DFT results

r2SCAN+rVV10 run on Ba2NiUS5 [Cmc21] finished: DOS at the Fermi level (SOC included) = 0.29 per eV per atom
DFT-r2SCAN run on SrCaPd2 [Fm-3m] finished: interband part of Im ε(ω) at a photon energy of 3 eV = 5.4, interband part of Im ε(ω) at a photon energy of 5 eV = 3.7